Computed values

Crystal  Space group  Case  measured  Functional  Remark  Result
FeGe2  I4/mcm  Cu substituting for Ge, 1 in 16  -  DFT-PBEsol  -  substitution energy 0.75 eV
Y2Se3  R-3c  -  -  PET-OMat-S (machine-learned potential)  -  volume 29.1 Å³ per atom
Ba3SiCl2  Immm  neutral Si vacancy, 30-atom cell, from the pure elements  -  PET-OMat-S (machine-learned potential)  -  defect formation energy 1.26 eV
La3Au2Ag3  P31m  substitutional Li impurity at the Au site, on 1 of 6 sublattice sites  -  DFT-PBEsol  -  density of states within about 0.4 eV of the Fermi level 0.784 states/eV per atom
SiGe  R3  -  -  DFT-r2SCAN  -  lattice constant a 6.763 Å; lattice constant c 19.37 Å
Lu2TiO5  Cmcm  (001) surface, 15.4 Å film  -  DFT-r2SCAN  -  electron affinity 1.12 eV
Gd4Sb3  I-43d  In substituting for Sb, 1 in 12  -  HISS  -  density of states within about 0.4 eV of the Fermi level 0.305 states/eV per atom; spin polarisation near the Fermi level 88.59 %; net spin moment of the cell 122 μB; largest spin moment on one atom 7.433 μB
Fe5Ni6Ge  Immm  (001) surface, 5.2 Å film  -  DFT-PBEsol  doubtful  spin polarisation near the Fermi level -59.26 %
GeS2  P42/nmc  -  GeS2 (phase not stated): band gap 3.4 eV  HSE06+D3(BJ)  -  calculated widest gap near the Fermi level 2.390 eV; calculated gap between filled and empty levels 2.390 eV
TiTaCu (100) surface  P4/nmm  film thickness 8.0 Å  -  DFT-HSE06  -  work function 3.56 eV
Ba2N2F (010) surface  C2/c  film thickness 8.2 Å  -  BLYP  doubtful  calculated band gap 0.19 eV
Ba4Zn2In  R-3m  -  -  PET-OMAD-S (machine-learned potential)  -  lowest optical phonon at the zone centre (negative if imaginary) 44.78 cm⁻¹